First-principles data

HSE06 hybrid DFT gives F on O's site next to In on Hf's site in monoclinic HfO2 in P21/c (on the O site with 3 Hf neighbours at a mean 2.08 Å, net spin 1 μB at charge -1 and 0 μB at charge -2) (remark: one charge is never the lowest (negative U); it has rearranged away from the named sites) an offset ΔQ of the potential energy curve minima for charge states -1 and -2 of 13.03 amu^½ Å and a largest atomic displacement between the -1 and -2 charge states of 1.72 Å.
DD-r²SCAN predicts that the (V_O + C_O) complex in β-gallium oxide in C2/m, No. 12 (at O sites with 3 Ga neighbors (average 1.91 Å) and 4 Ga neighbors (average 2.01 Å), spin moment 0 μB in the +2 charge state and 1 μB in the +1 charge state, with the +2 charge state in a metastable structure) (remark: one charge is never the lowest (negative U)) has an offset ΔQ of the potential energy curve minima for charge states +2 and +1 of 1.90 amu^½ Å and a largest atomic displacement between the +2 and +1 charge states of 0.11 Å.
HSE06 hybrid DFT predicts that the (H_i + Ga_Si) complex in zinc-blende Si0.5Ge0.5 (atomically ordered alloy, net magnetization 1 μB/cell (q = -1), 0 μB/cell (q = -2), metastable structure at q = -1) (remark: one charge is never the lowest (negative U); the pair isn't bound at some charges; depends on the cell's size) has an offset ΔQ of the potential energy curve minima for charge states -1 and -2 of 1.67 amu^½ Å and a largest atomic displacement between the -1 and -2 charge states of 0.15 Å.
HSE06 hybrid DFT gives N replacing O near the interface of an amorphous SiO2 layer on amorphous InGaZnO4 (site with 1 Ga, 1 In and 1 Si neighbors in amorphous InGaZnO4, 0.8 Å away from interface 1) (remark: one site in one model; a metastable level; the glass itself may hold the carrier; includes a wider rearrangement of the stack; not converged with the cell's size; this method missed its lab check; includes rebonding) a total mass-weighted displacement, +2/+1 of 29.2 amu^½ Å.
DD-r²SCAN gives interstitial Al in α-Al2O3 in R-3c (net spin 1 μB at charge 0 and 0 μB at charge -1, in a metastable form at charge 0) an offset ΔQ of the potential energy curve minima for charge states 0 and -1 of 1.85 amu^½ Å and a largest atomic displacement between the 0 and -1 charge states of 0.21 Å.
r2SCAN meta-GGA predicts that Li on Ga's site next to Mg on Ga's site in wurtzite GaN in P63mc (net spin 2 μB at charge +1 and 1 μB at charge 0) (remark: the same atoms are lower as another defect; the spin is unsure) has an offset ΔQ of the potential energy curve minima for charge states +1 and 0 of 2.00 amu^½ Å and a largest atomic displacement between the +1 and 0 charge states of 0.11 Å.
HISS predicts that the (V_In + Al_Zn) complex in IGZO (InGaZnO4) in P2/m, No. 10 (ordered-cation cell, In site, coordination number 6 (O), d_avg = 2.19 Å, M = 1 μB (q = -1), M = 0 μB (q = -2)) has an offset ΔQ of the potential energy curve minima for charge states -1 and -2 of 3.15 amu^½ Å and a largest atomic displacement between the -1 and -2 charge states of 0.21 Å.
DD-r²SCAN gives the (V_N + Al_Si) complex in beta-silicon nitride (on N bonded to 3 Si at 1.73 Å on average, magnetization 1 μB per cell at charge +1 and 0 μB per cell at charge 0) (remark: one charge is never the lowest (negative U)) an offset ΔQ of the potential energy curve minima for charge states +1 and 0 of 3.00 amu^½ Å and a largest atomic displacement between the +1 and 0 charge states of 0.32 Å.
HISS gives the (H_i + C_Si) complex in low quartz (silica) (M_tot = 0 μ_B at q = +1, M_tot = 1 μ_B at q = 0, metastable state at q = 0) (remark: one charge is never the lowest (negative U)) an offset ΔQ of the potential energy curve minima for charge states +1 and 0 of 3.12 amu^½ Å and a largest atomic displacement between the +1 and 0 charge states of 0.72 Å.
HSE06 hybrid DFT gives Pd on Ti's site in rutile TiO2 in P42/mnm (net spin 0 μB at charge 0 and 1 μB at charge -1) (remark: depends on the cell's size) an offset ΔQ of the potential energy curve minima for charge states 0 and -1 of 1.84 amu^½ Å and a largest atomic displacement between the 0 and -1 charge states of 0.14 Å.
HSE06 hybrid DFT predicts that Sb_N in aluminum nitride (AlN) (spin state with total moment 3 μB for defect charge +3 and 2 μB for defect charge +2) (remark: the spin is unsure) has an offset ΔQ of the potential energy curve minima for charge states +3 and +2 of 1.49 amu^½ Å and a largest atomic displacement between the +3 and +2 charge states of 0.10 Å.
HSE06 hybrid DFT gives Ru_Zn in zinc oxide (ZnO) (spin state with total moment 1 μB for defect charge +3 and 0 μB for defect charge +2) an offset ΔQ of the potential energy curve minima for charge states +3 and +2 of 2.34 amu^½ Å and a largest atomic displacement between the +3 and +2 charge states of 0.16 Å.
r2SCAN meta-GGA gives H_i in zinc telluride (ZnTe) (spin state with total moment 1 μB for defect charge 0 and 0 μB for defect charge -1) (remark: one charge is never the lowest (negative U)) an offset ΔQ of the potential energy curve minima for charge states 0 and -1 of 14.70 amu^½ Å and a largest atomic displacement between the 0 and -1 charge states of 2.39 Å.
DD-r²SCAN predicts that Sc on C's site in C in Fd-3m (net spin 0 μB at charge +1 and 1 μB at charge 0) (remark: the spin is unsure; may be a broken-symmetry spin state) has an offset ΔQ of the potential energy curve minima for charge states +1 and 0 of 0.42 amu^½ Å and a largest atomic displacement between the +1 and 0 charge states of 0.04 Å.
r2SCAN meta-GGA predicts that As_Zr in monoclinic zirconia (spin state with total moment 0 μB for defect charge +1 and 1 μB for defect charge 0) (remark: one charge is never the lowest (negative U)) has an offset ΔQ of the potential energy curve minima for charge states +1 and 0 of 4.49 amu^½ Å and a largest atomic displacement between the +1 and 0 charge states of 0.50 Å.
HSE06 hybrid DFT gives an O vacancy near the interface of amorphous Al2O3 on β-Ga2O3(-201) (1.1 Å into the amorphous Al2O3 from interface 1, at a site bonded to 3 Al) (remark: one site in one model; not converged with the cell's size; a lower structure may be missing; this method missed its lab check; includes rebonding) a total mass-weighted displacement, +2/0 of 9.6 amu^½ Å.